Calculated properties

r²SCAN gives Lu3RhO [R-3c, no. 167] an energy of formation of -1.66 eV/atom.